Hf$_2$Ta$_2$WC$_5$ (Imm2) by PET-MAD-S 1.6 (machine-learned potential) => shear modulus (Hill average) 120.0 GPa, Young's modulus (Hill average) 311.7 GPa, highest zone-centre vibration of the computed cell 630.5 cm⁻¹, energy of mixing from Ta4WC5 and Hf4WC5 in the Immm structure -1.732 meV/atom
Li2CdSiO4 (Pmn21) by PBEsol => shear modulus (Hill average) 40.15 GPa, Young's modulus (Hill average) 104.3 GPa, highest zone-centre vibration of the computed cell 906.5 cm⁻¹
NbSi$_2$C$_3$ (P3m1) by MACE-MPA-0 (machine-learned potential) => shear modulus (Hill average) 93.67 GPa, Young's modulus (Hill average) 239.7 GPa, elastic constant C11 321.5 GPa, elastic constant C12 112.8 GPa, elastic constant C13 108.3 GPa, elastic constant C33 326.4 GPa
MgZnHg$_2$Te$_4$ (I-4) by SevenNet-l3i5 (machine-learned potential) => shear modulus (Hill average) 13.79 GPa, Young's modulus (Hill average) 36.73 GPa, highest zone-centre vibration of the computed cell 233.6 cm⁻¹, energy of mixing from MgZn3Te4 and MgHg3Te4 in the I-42m structure 3.645 meV/atom